Computed values

indium monophosphide, thin (110)-oriented layer, ≈10 Å thick, P → As substitution at the outermost P sites; r2SCAN+rVV10; electron affinity χ: 4.0 eV
monoclinic In2Ga2AlP5 (Cm), (010) surface plane, 7.9 Å slab; DFT (PBEsol); electron affinity χ: 4.1 eV
rhombohedral ordered Sn0.25Si0.25Ge0.5 (R3m), (11-20) surface plane, hydrogen-terminated film, 4.1 Å thick; DFT (PBE); electron affinity χ: 2.9 eV
InGaSeTe, neutral Te vacancy in a sheet, 36-atom cell; HSE06@PBE (remark: doubtful); electron affinity χ: 3.8 eV
chalcopyrite Ga2PAs (I-42d), (110) surface, 9.8 Å film; DFT (PBEsol); electron affinity χ: 4.4 eV
2H-tungsten(IV) telluride (P6_3/mmc), 2D slab, layer number N = 1; HSE06@PBE; electron affinity χ: 3.2 eV
rhombohedral MoSTe (R3m), 2D slab, 2-layer slab; PBE+D3(BJ) (remark: doubtful); electron affinity χ: 3.3 eV
rhombohedral KInS2 (R-3m), (11-20) surface plane, 7.9 Å slab; PBE0@PBE; electron affinity χ: 2.2 eV
Pb2SSe (P4/nmm), (100) surface, 8.6 Å film; HSE06@PBE; electron affinity χ: 3.2 eV
rhombohedral SnSb2Te4 (R-3m), 2D slab, 2-layer slab; DFT (LDA); electron affinity χ: 4.5 eV
rhombohedral lutetium oxide fluoride (R-3m), (0001) surface plane, 12.4 Å slab; PBEsol+D3(BJ); electron affinity χ: 1.8 eV
monoclinic aluminum orthotantalate (C2/m), (001) surface plane, 18.4 Å slab; HSE03; electron affinity χ: 2.6 eV
tetragonal potassium aluminium tetrafluoride (I-4m2), (100) surface plane, 14.6 Å slab; r2SCAN+rVV10; electron affinity χ: 2.1 eV
rhombohedral GaAl4P4As (R3m), (11-20) surface plane, 3.9 Å slab; DFT (PBEsol); electron affinity χ: 3.9 eV
rhombohedral Al2CS (R3m), (11-20) surface plane, 3.5 Å slab; DFT (PBE); electron affinity χ: 3.1 eV
monoclinic PbMnCl2I2 (P2/m), 2D slab, 2-layer slab; hybrid DFT (HSE06) (remark: doubtful: the step to a band edge, which was taken from another method's bands, may not hold here); electron affinity χ: 3.2 eV